DFT results

Compound  Symmetry  Case  Functional  Bulk modulus B [GPa]  expt.
VNbCS  R3m  -  DFT-PBEsol  205  -
CsI  Fm-3m  -  DFT-PBEsol  10  CsI (CsCl type, Pm-3m): bulk modulus = 12.6 GPa (286 K, adiabatic, from single-crystal constants, ultrasonic pulse)
WTaC  P3m1  -  DFT-r2SCAN  300  -
rock salt stannous telluride  -  -  DFT (LDA)  51  bulk modulus = 43.5 GPa (cubic, 300 K)
Ru4Sc3Zr  Im-3m  -  DFT-PBEsol  170  -
Sn2NiPd  P-3m1  -  DFT-r2SCAN  121  -
ZrHfC  R3m  -  PET-OMAD-S (machine-learned potential)  123  -
MoTa3  P4/mmm  -  DFT-PBEsol  224  -
NaYS2 (sodium yttrium sulfide)  R-3m  -  DFT (LDA)  53  -
Ca3GeP  Pm-3m  -  PW91  35  -
InAlP2  P3m1  -  DFT-PBEsol  76  -
Al3BN4  P-43m  -  PET-OMAD-S (machine-learned potential)  223  -
PdHg2  P4/mmm  -  DFT (LDA)  102  -
Ag (metallic silver)  -  -  DFT-PBEsol  120  bulk modulus = 105 GPa (adiabatic)
NiSc  Pm-3m  at p = 12 GPa  DFT-PBEsol  165  -
CaSeO4 (calcium selenate)  I4_1/a  -  DFT-PBEsol  85  -
CsBr (caesium bromide)  Pm-3m  cell parameters taken from CsCl  DFT-r2SCAN  30  unstrained CsBr (phase not stated): bulk modulus = 15.8 GPa (298 K, adiabatic, from single-crystal elastic constants, ultrasonic)
HfTi2C3  P-3m1  -  PET-OMat-S (machine-learned potential)  243  -
InP (indium monophosphide)  -  -  DFT-PBEsol  67  bulk modulus = 71 GPa (cubic)
β-carborundum  -  -  DFT-PBE  212  bulk modulus = 224 GPa (β (cubic))
L21 AlPd2Sc  -  -  PET-OMAD-S (machine-learned potential)  133  -
LaScO3 (lanthanum scandium oxide)  P-6m2  -  vdW-DF-C09  115  -
Mg2Pb (dimagnesium plumbide)  Fm-3m  -  DFT-PBEsol  39  bulk modulus = 38.6 GPa (Voigt average from measured stiffnesses)
Al3NiPtCo  P4mm  -  DFT-PBEsol  190  -